Simulation summary

With r2SCAN, we obtain for an H atom (neighbours Ga at 1.63 Å (which has 3 O), Zn at 1.81 Å (3 O); nearest O at 2.84 and 2.85 Å) at an O vacancy holding two H (charge +2; as one H on metal and a hydroxyl; the missing O was bonded to 1 In, 1 Ga and 1 Zn; nearest metals Ga at 1.6 Å, Zn at 2.0 Å, Zn at 3.0 Å, In at 3.0 Å and In at 3.6 Å) in a-InGaZnO$_{4}$ (low density, 5.24 g/cc) (remark: such values missed their lab check, which had only other elements; a learned potential made the glass) a nuclear quadrupole coupling constant C_Q of ²H of 0.073 MHz and a η (EFG) of 0.20. Calculations on an H atom (of a hydroxyl; nearest O at 0.985 and 1.82 Å; its O has Zn at 2.11 Å (which has 4 O), In at 2.28 Å (5 O), In at 2.46 Å (5 O)) at an O vacancy holding two H (charge +2; as one H on metal and a hydroxyl; the missing O was bonded to 1 In, 1 Ga and 2 Zn; nearest metals Zn at 1.8 Å, Zn at 2.0 Å, Ga at 2.2 Å, In at 2.9 Å and Zn at 3.3 Å) in a-InGaZnO (In:Ga:Zn = 2:1:2) with HSE06 on r²SCAN geometries (remark: such values missed their lab check, which had only other elements; a learned potential made the glass) yield a nuclear quadrupole coupling constant C_Q of ²H of 0.236 MHz and a η (EFG) of 0.03. With r2SCAN, we obtain for an H atom (of a hydroxyl; nearest O at 0.985 and 1.86 Å; its O has Zn at 2.02 Å (which has 4 O), In at 2.24 Å (5 O)) at interstitial H (charge -1; as a hydroxyl; nearest metals Zn at 2.4 Å, Zn at 2.4 Å, Zn at 2.6 Å, In at 2.6 Å and In at 2.7 Å) in a-InGaZnO (In:Ga:Zn = 3:1:2) (remark: such values missed their lab check, which had only other elements; a learned potential made the glass; it may ionize in a larger cell; metals trap two of the electrons, and in HSE06 such forms are almost never as stable as charge +1) a nuclear quadrupole coupling constant C_Q of ²H of 0.240 MHz and a η (EFG) of 0.04. Calculations on an H atom (of a hydroxyl; nearest O at 0.983 and 2.06 Å; its O has Zn at 2.03 Å (which has 4 O), Zn at 2.11 Å (5 O), In at 2.18 Å (6 O)) at interstitial H (charge +1; as a hydroxyl; nearest metals In at 2.5 Å, Zn at 2.5 Å, Zn at 2.5 Å, Ga at 2.9 Å and In at 3.2 Å) in a-InGaZnO (In:Ga:Zn = 1:1:2) with HSE06 on r²SCAN geometries (remark: such values missed their lab check, which had only other elements; a learned potential made the glass) yield a nuclear quadrupole coupling constant C_Q of ²H of 0.246 MHz and a η (EFG) of 0.05. With HSE06 on r²SCAN geometries, we obtain for an H atom (of a hydroxyl; nearest O at 0.972 and 2.05 Å; its O has In at 2.18 Å (which has 6 O), In at 2.30 Å (6 O), In at 2.42 Å (5 O)) at interstitial H (charge -1; as a hydroxyl; nearest metals In at 2.7 Å, In at 2.8 Å, In at 2.9 Å, In at 3.0 Å and Zn at 3.1 Å) in a-InGaZnO (In:Ga:Zn = 3:1:1) (remark: such values missed their lab check, which had only other elements; a learned potential made the glass; metals trap two of the electrons, and in HSE06 such forms are almost never as stable as charge +1; includes a lasting rearrangement of the glass) a nuclear quadrupole coupling constant C_Q of ²H of 0.276 MHz and a η (EFG) of 0.03. With HSE06 on r²SCAN geometries, we obtain for an H atom (neighbours Zn at 1.83 Å (which has 4 O), In at 1.95 Å (5 O), In at 2.00 Å (5 O); nearest O at 2.36 and 2.37 Å) at an O vacancy holding one H (charge -1; as H on metal; the missing O was bonded to 3 In and 1 Zn; nearest metals In at 1.7 Å, In at 2.3 Å, In at 2.5 Å, In at 2.5 Å and Zn at 3.5 Å) in amorphous In-Zn-O with In:Zn = 1:1 (remark: such values missed their lab check, which had only other elements; a learned potential made the glass; it may ionize in a larger cell; metals trap two of the electrons, and in HSE06 such forms are almost never as stable as charge +1) a nuclear quadrupole coupling constant C_Q of ²H of -0.041 MHz and a η (EFG) of 0.69. With HSE06 on r²SCAN geometries, we obtain for an H atom (neighbours In at 2.05 Å (which has 5 O), In at 2.14 Å (5 O), In at 2.22 Å (5 O); nearest O at 2.65 and 2.65 Å) at an O vacancy holding two H (charge +2; as one H on metal and a hydroxyl; the missing O was bonded to 3 In and 1 Ga; nearest metals In at 2.2 Å, In at 2.2 Å, In at 2.3 Å, Ga at 2.4 Å and In at 3.1 Å) in amorphous In-Ga-Zn oxide (In:Ga:Zn = 4:1:1) (remark: such values missed their lab check, which had only other elements; a learned potential made the glass) a nuclear quadrupole coupling constant C_Q of ²H of 0.024 MHz and a η (EFG) of 0.75. Calculations on an H atom (of a hydroxyl; nearest O at 0.979 and 2.12 Å; its O has Ga at 2.02 Å (which has 5 O), Zn at 2.07 Å (4 O), In at 2.48 Å (6 O)) at interstitial H (charge +1; as a hydroxyl; nearest metals Ga at 2.5 Å, Zn at 2.6 Å, In at 2.8 Å, In at 2.8 Å and In at 3.0 Å) in amorphous In-Ga-Zn oxide (In:Ga:Zn = 2:2:1) with HSE06 on r²SCAN geometries (remark: such values missed their lab check, which had only other elements; a learned potential made the glass) yield a nuclear quadrupole coupling constant C_Q of ²H of 0.259 MHz and a η (EFG) of 0.07. Calculations on an H atom (neighbours Zn at 1.69 Å (which has 3 O), In at 1.95 Å (4 O); nearest O at 2.52 and 2.68 Å) at an O vacancy holding one H (charge +1; as H on metal; the missing O was bonded to 2 In and 2 Zn; nearest metals Zn at 2.2 Å, In at 2.2 Å, Zn at 2.6 Å, Zn at 2.6 Å and In at 2.7 Å) in amorphous In-Ga-Zn oxide (In:Ga:Zn = 5:1:6) with HSE06 on r²SCAN geometries (remark: such values missed their lab check, which had only other elements; a learned potential made the glass) yield a nuclear quadrupole coupling constant C_Q of ²H of 0.042 MHz and a η (EFG) of 0.72.